Calculated properties

In-Ga-Zn oxide (amorphous, 2:2:1 metal atomic ratio), O atom (of a hydroxyl; neighbours Ga at 1.88 Å (which has 4 O), Ga at 1.96 Å (4 O); H at 0.991 Å; 0.99 Å from the defect) at interstitial H (charge +1; as a hydroxyl; nearest metals Ga at 2.4 Å, Ga at 2.4 Å, In at 2.9 Å, In at 3.1 Å and Ga at 3.1 Å) / LAK with a full core hole on r2SCAN geometries (remark: such values missed their lab check; a learned potential made the glass) / O K-edge XANES onset shift (same atom, with defect minus without): 2.24 eV / change in oxygen K-edge X-ray absorption centroid energy from that of the same atom without the defect: 0.96 eV
a free-standing (001) film of 6 cation layers cut from α-PbO2-type (Pbcn) GeO2, indexed on a 4.3 × 5.3 × 4.8 Å cell, 2×1 cell, with 2 H2O taken up on each face per 46 Å² cell / r2SCAN+rVV10 (remark: the same calculation in HSE06 missed its lab check; sensitive to the arrangement of H; the k-mesh can miss a band edge) / IE from the bulk valence band edge (two-face mean): 7.62 eV
the gas-phase dissociation LaCl3(NMe3) → LaCl3 + NMe3 / PBE0-D3(BJ)//ωB97X-D3(BJ) (remark: not checked against measurements) / bond dissociation energy (BDE) at 0 K: 1.48 eV
orthorhombic RhSi (Pnma), bound I–vacancy pair, with the vacancy on the Rh site, / r2SCAN (remark: not checked against measurements; the lowest interstitial has a host atom off its site, which may take a high barrier to reach; the small cell strains the interstitial, raising its energy) / log₁₀(N_vac/N_host) for a trapped I fraction of 0.5 at T = 100 °C: -37.0 / log₁₀(N_vac/N_host) for a trapped I fraction of 0.5 at T = 400 °C: -20.6 / log₁₀(N_vac/N_host) for a trapped I fraction of 0.5 at T = 800 °C: -12.9
aqueous conversion of [CuF4(H2O)2]⁻ (octahedral, triplet) to [CuF4(H2O)]⁻ (square pyramidal, singlet), balanced with H2O(l) / ωB97M-V/SMD//B3LYP-D4 with no outer waters (remark: not checked against measurements) / standard Gibbs free energy change at 25 °C: -1.7 kJ mol⁻¹
In-Ga-Zn oxide (amorphous, 2:1:1 metal atomic ratio), O atom (bonded to 2 In, 1 Ga and 1 Zn; 3.74 Å from the defect) at interstitial H (charge -1; as a hydroxyl; nearest metals Ga at 2.4 Å, In at 2.5 Å, Ga at 2.7 Å, Zn at 2.7 Å and In at 2.7 Å) / r2SCAN (remark: such values missed their lab check; a learned potential made the glass; metals trap two of the electrons, and in HSE06 such forms are almost never as stable as charge +1; includes a lasting rearrangement of the glass; the sign means little, as η is near 1) / ¹⁷O quadrupole coupling C_Q (eQV_zz/h): -2.72 MHz / EFG tensor asymmetry: 0.93
isolated Mg atom adsorbed on diamond(111) capped by a full monolayer of H, one per top C atom / transition-state theory on HSE06//r2SCAN+rVV10 (remark: the same calculation in r2SCAN+rVV10 missed its lab check on barriers; a barrier under about 0.01 eV isn't resolved; the prefactor is assumed, and may be tenfold off; only a scale, as the barrier is under 3 kT) / surface-diffusion hop rate per path, lowest-barrier direction, 25 °C: 5.5e+12 s⁻¹ / surface-diffusion hop rate per path, lowest-barrier direction, 100 °C: 7.1e+12 s⁻¹ / surface-diffusion hop rate per path, lowest-barrier direction, 250 °C: 1e+13 s⁻¹ / surface-diffusion hop rate per path, lowest-barrier direction, 400 °C: 1.3e+13 s⁻¹
AlN, Pt replacing Al, charge +1, spin 1, about C3v symmetry, nucleus: Al with 4 N at 1.87 to 1.89 Å, 3.18 Å from the atom with the most spin, mean of 6 alike / PBEsol on HSE06 geometries (remark: the isotropic part lacks core polarization) / a_iso(²⁷Al): 5.88 MHz / ²⁷Al anisotropic hyperfine constant b (A∥ = a + 2b): 0.99 MHz
MoS2 monolayer with S partially exchanged for Cl (1.4 × 10¹⁴ cm⁻²), recoil ejection of MoCl from the surface, outward-normal kick to the whole MoCl group incl. shared ligands, 5 Mo-S and 2 Cl-Mo bonds to the surface, Mo 1.77 Å below the highest atom, 1.40 nm² cell, 0 K, one trajectory, 15.32 eV recoil / r2SCAN molecular dynamics / net spin moment inside the atomic spheres of the MoCl at 12.62 fs: 0.00 μB / net spin moment inside the atomic spheres of the MoCl at 24.62 fs: 1.16 μB / net spin moment inside the atomic spheres of the MoCl at 42.08 fs: 2.44 μB / net spin moment inside the atomic spheres of the MoCl at 60.36 fs: 2.71 μB / net spin moment inside the atomic spheres of the MoCl at 78.56 fs: 2.53 μB / net spin moment inside the atomic spheres of the MoCl at 96.86 fs: 2.50 μB
clean Ru(0001), band of the antisymmetric Ru-C stretch of CH bonded to two C and two Ru (mixed with the antisymmetric Ru-C stretch of CH bonded to two C and Ru; one mode per cell) at the reacting site after the step RuCp2 → C10H9Ru* + H* (RuCp2 dissociates at a C-H bond of a ring), 1.0 nm² surface cell / r2SCAN+rVV10 (remark: not checked against measurements; the product may have lower forms) / IR intensity per cell with the field normal to the surface: 0.7 km/mol
the reaction Ir(CH2CHCH2)2(CH2CHCH)* → Ir(CH2CHCH2)2* + CH2CHCH* on Ir(100) / rev-vdW-DF2 / length of the breaking Ir-C bond in the transition state: 2.60 Å / magnitude of the TS imaginary frequency with the slab atoms held fixed: 117 cm^-1 / net QTAIM charge on the adsorbate in the transition state: -0.25 e / zero-point energy correction to the forward activation energy: -0.02 eV
hydrogen interstitial (H_i) in amorphous In-Si oxide with In:Si = 14:1, charge +1, hydroxyl O bonded to In at 2.12, 2.31 and 2.36 Å, next O at 1.66 Å from H / r2SCAN (remark: a learned potential made the glass; this method's wavenumbers just missed their lab check) / ν_O-H (harmonic): 3073 cm^-1 / bond length d(O-H): 0.998 Å / H Bader charge: 0.62 e
Ag at the coincidence interface of Mo(110) with β-Si3N4(0001), one solute atom per 1.05 nm², matched at 15:2 surface cells, rotated by 19.5°, Si3N4 strained by 3.6% and 1.5% / RPBE (remark: not checked against measurements; an idealized interface, with no sites tried inside the Si3N4) / solute segregation energy to the lowest-energy site from a substitutional site in bulk Mo (negative if bound): -1.28 eV
reaction [Cd(C2H8N2)(H2O)4]²⁺ + C2H8N2 ⇌ [Cd(C2H8N2)2(H2O)2]²⁺ + 2 H2O in aqueous solution, ligand, in any protonation state: ethylenediamine / DLPNO-CCSD(T)/CBS//B3LYP-D4 plus ωB97M-V/SMD solvation with no outer waters (remark: the same calculation in ωB97M-V/SMD missed its lab check; the method's mean absolute error on like measurements is 9.5 log units) / log10 of the association constant at 25 °C: 10.3
amorphous As2Se3, reaction As-As + H2 → As-H + H-As of one molecule with one As-As bond, mean over 2 typical bonds / rev-vdW-DF2 on r2SCAN+rVV10 geometries (remark: the same calculation in r2SCAN+rVV10 missed its lab check on reaction energies; a learned potential made the glass; many such bonds gave no path) / product-state energy with the free molecule plus empty glass as the zero of energy (negative = more stable): 0.51 eV
amorphous indium zinc oxide with an atomic In:Zn ratio of 1:3, In atom (bonded to 5 O; 3.84 Å from the defect) at an O vacancy with one H 2.1 Å away (charge -1; as H on metal; the missing O was bonded to 2 In and 2 Zn; the metals nearest to the vacant site are Zn at 1.7 Å, In at 2.0 Å, Zn at 2.3 Å, In at 2.6 Å and Zn at 2.6 Å) / LAK on r2SCAN geometries (remark: such values missed their lab check, which had only other elements; a learned potential made the glass; it may ionize in a larger cell; metals trap two of the electrons, and in HSE06 such forms are almost never as stable as charge +1) / C_Q(¹¹⁵In): -128 MHz